Simulation summary

At the r2SCAN level, orthorhombic Hf$_{6}$FeRh$_{5}$ [Cmmm] shows a DOS at the Fermi level of 0.69 per eV per atom.
At the r2SCAN level, tetragonal Hf$_{2}$Co$_{2}$Pd [P4/mbm] shows a total DOS at the Fermi energy calculated with SOC of 0.59 per eV per atom.
According to r2SCAN+rVV10 shifted to the HSE06 gap, RbLi2Br3 [Immm] has a direct optical absorption onset E$_{onset}$ at 1 μm⁻¹ of 5.63 eV, a calculated absorption onset relative to the band gap of 0.12 eV, a direct optical absorption onset E$_{onset}$ at 10 μm⁻¹ of 6.61 eV, a direct absorption coefficient at 589 nm of 0.00 per μm and an ideal solar cell efficiency η (thickness L = 0.5 μm, direct absorption) of 0.0 %.
At the r2SCAN level, C7H13Cl2N3OPt [P-1] shows a r2SCAN gap without SOC of 3.21 eV.
At the r2SCAN+rVV10 level, tetragonal AgMgZn$_{2}$Se$_{4}$ [I$\bar{4}$2m] shows a formation energy of -0.69 eV per atom.
According to HSE06, Cs2Rb(CO3)2 [C2/m] has a max abs(m) in O atomic spheres of 0.12 Bohr magnetons.
According to r2SCAN+rVV10, orthorhombic Cs$_{2}$NaGaP$_{2}$ [Ibam] has an average Bader charge of Cs of 0.69 e, an average Bader charge of Na of 0.80 e, an average Bader charge of Ga of 0.76 e and an average Bader charge of P of -1.47 e.
According to r2SCAN, rhombohedral Ba$_{3}$TeO$_{6}$ (barium orthotellurate) [R$\bar{3}$] has a stiffness matrix element C$_{15}$ of 3.7 GPa.
According to r2SCAN+rVV10 shifted to the HSE06 gap, triclinic C$_{2}$H$_{8}$Ag$_{2}$ClN$_{5}$O$_{3}$S$_{2}$ [P$\bar{1}$] has a direct optical absorption onset E$_{onset}$ at 1 μm⁻¹ of 3.93 eV, a calculated absorption onset relative to the band gap of 0.20 eV, a direct optical absorption onset E$_{onset}$ at 10 μm⁻¹ of 5.00 eV, a direct absorption coefficient at 589 nm of 0.00 per μm and an ideal solar cell efficiency η (thickness L = 0.5 μm, direct absorption) of 0.1 %.
According to r2SCAN, tetragonal LaPdCuAl$_{2}$ [P4/nmm] has a mean La Bader volume of 22.2 Å3, a mean Pd Bader volume of 25.0 Å3, a mean Cu Bader volume of 24.6 Å3 and a mean Al Bader volume of 11.9 Å3.
According to r2SCAN, tetragonal YCuSb$_{2}$ [P4/nmm] has a per-atom electron population of the occupied Sb(5p) states of 3.7 and an E$_{F}$-referenced center of mass of the occupied Sb 5p partial DOS of -3.23 eV.
According to r2SCAN+U, triclinic LiMn(CO$_{3}$)$_{2}$ [P$\bar{1}$] has a V$_{zz}$(Li) of -0.135 ×10²¹ V/m², a Li quadrupolar asymmetry parameter η$_{Q}$ of 0.41, an unsigned quadrupole coupling constant (QCC) of Li of 0.131 MHz, a frequency of the uppermost Li NQR line of 0.067 MHz, a V$_{zz}$(Mn) of -4.20 ×10²¹ V/m² and a Mn quadrupolar asymmetry parameter η$_{Q}$ of 0.11.
According to r2SCAN+rVV10 shifted to the HSE06 gap, triclinic C$_{9}$H$_{21}$P [P$\bar{1}$] has a n$_{∞}$ of 1.63, an ε$_{∞}$ of 2.66, an optical constant n at 589 nm of 1.65, a Δn (long-wavelength limit) of 0.024, a birefringence value (Δn) at λ = 589 nm of 0.026 and an Abbe's number of 49.
At the r2SCAN+U level, trigonal RbTlNpBr$_{6}$ [P$\bar{3}$1c] shows a per-atom electron population of the occupied Rb(4p) states of 6.0, a barycentre of the filled part of the Rb 4p band referenced to the valence band edge E$_{v}$ of -9.31 eV, a per-atom electron population of the occupied Tl(6s) states of 2.0, a barycentre of the filled part of the Tl 6s band referenced to the valence band edge E$_{v}$ of -3.38 eV, a per-atom electron population of the occupied Tl(6p) states of 0.7 and a per-atom electron population of the occupied Np(6d) states of 2.2.
According to r2SCAN, monoclinic ordered PtGe$_{0.25}$Si$_{0.75}$ [Pm] has an ω$_{p}$ of 4.56 eV, a Fermi velocity v$_{F}$ (rms) of 7.36 ×10⁵ m/s, a bulk resistivity × electron mean free path of 18.3 ×10⁻¹⁶ Ω m², an ω$_{p}$,min of 4.15 eV, a largest principal plasma frequency of 4.79 eV and a resistivity scaling figure of merit ρλ for the best axis of 16.3 ×10⁻¹⁶ Ω m².
At the r2SCAN+rVV10 level, C18H18N4O6 [P1] shows an electron effective mass of 7.60 m_0.